rev-vdW-DF2 run on the reaction Pt(CH2CHCH2)(CH2CHCH)* → Pt(CH2CHCH2)* + CH2CHCH* on Si-terminated PtSi(011) (axes b < a < c) (remark: the barrier may be far too high, as the path may not begin at the reactant's lowest pose) finished: magnitude of the imaginary frequency at the transition state in the rigid-slab approximation = 37 cm-1, zero-point energy correction to the forward activation energy = -0.02 eV